First-principles data

Crystal, System, Theory, Remark, "Mean ICOHP per Cl–Ge bond, added Cl with 1 Ge neighbours [eV]", "Mean ICOBI per Cl–Ge bond, added Cl with 1 Ge neighbors"
"mixed H/Cl-terminated Ge(111), made from the one-H-per-top-Ge-atom surface by replacing 0.8 H per nm² with Cl", "periodic surface cell, 1.25 nm² in area", r2SCAN+rVV10, from a provisional projection, -5.84, 0.83